First-principles data

Formula; System; Theory; Remark; Defect level (+4/+2) above EV of a-In₂O₃ [eV]
near-interfacial V_O defect containing 2 added H atoms, a-HfO₂ on a-In₂O₃; 1.3 Å into the a-In₂O₃ from interface 1; r²SCAN; "one site in one model; one charge is only metastable; the glass itself may hold the carrier; the passivant doesn't stay bonded at the defect; a nearby site is lower; a lower state of another sort isn't counted; the same calculation in HSE06 missed its lab check"; 1.71